Formula  Symmetry  Case  Theory  Remark  Result
Li3Ti3Ta5Ir8Si8(010) surface  #38  -  r²SCAN  -  surface energy 2.63 J/m2
PtSeO3  #12  -  r²SCAN+rVV10  -  shear modulus 32 GPa; Young's modulus 79 GPa
L10 FePd(201) surface  -  -  r²SCAN  -  work function 4.33 eV
Fr2ZnO2  I4/mmm  -  HSE  -  calculated least direct gap 3.08 eV
Na5SbO5  #15  -  r²SCAN  -  bulk modulus 51 GPa
CsLiLa2Th5Sb8  #156  -  r²SCAN+rVV10  -  mean surface energy of the equilibrium shape 0.49 J/m²; share of the equilibrium shape on its main form of face 66 %; flatness of the equilibrium shape 3.77; elongation of the equilibrium shape 1; sphericity of the equilibrium shape 0.67; formation energy of a 5 nm particle -0.929 eV per atom
scandium magnesium oxide (Sc9Mg3O2)  #164  -  r²SCAN  the magnetic order is undecided  largest atomic moment 0.04 μB; magnetisation 0.02 T; size of the spin polarisation at Fermi level 12 %; lead of parallel spins over the best other order 0.0 meV per magnetic atom
lithium strontium aluminum nitride (Li4SrAl2N4)  #14  -  r²SCAN  -  calculated band gap 2.74 eV
Ba8Sr7Eu(O2)16  #1  -  HSE  -  calculated band gap 2.51 eV
intermetallic HfAuGa2  #123  -  r²SCAN  -  density 12.50 g/cm³; energy above competing phases 16 meV/atom; cohesive energy 4.33 eV/atom; states at Fermi level 0.32 per eV per atom
lithium iron chromium oxide (LiFeCrO4)  #62  -  r²SCAN+U  -  formation energy -1.92 eV/atom
cesium protactinium oxide (CsPaO3)  #221  -  GGA-PBEsol  -  calculated band gap 2.92 eV
potassium thallium mercury sulfide (KTlHg2S4)  #23  -  r²SCAN+rVV10  -  formation energy -0.51 eV/atom
TiSi2O6  Pbca  (210) surface  r²SCAN  -  surface energy 0.65 J/m2
stannite Cu2MgSnS4(001) surface  -  -  r²SCAN+rVV10  may be polar  surface energy 1.25 J/m2
RbSrCl3  Pnma  -  r²SCAN  -  formation energy -2.60 eV/atom